Crystal; System; Functional; Cr partial atomic charge (IAO) [e]; IAO fragment charge of the HO2 ligand [e]; Mean IAO charge of the aqua ligands [e]; IAO partial charge of the most positively charged hydrogen atom [e]; Cr spin population
[Cr(HO2)(H2O)5]²⁺(aq); "octahedral, quartet, ligand bound by 1 O, protonated at O; ligand, in any protonation state: peroxide"; ωB97M-V/SMD//B3LYP-D4 with no outer waters; 1.56; -0.50; 0.19; 0.450; 2.94